Simulation summary

1. cubic C (Fd-3m), Pt on a lattice site (PtC), charge -1, 3 unpaired electrons: HSE06 (partly with r²SCAN force constants) + T-matrix (remark: not checked against measurements; leaves out scattering by the defect's spin or reorientation; from a small supercell, whose images affect the defect strongly) resonant frequency of phonon–defect scattering 4.6 THz
2. cubic BP, Cl substituting for P (ClP), charge +2: HSE06 (partly with r²SCAN force constants) + T-matrix (remark: not checked against measurements; from a small supercell, whose images affect the defect strongly) resonant frequency of phonon–defect scattering 4.2 THz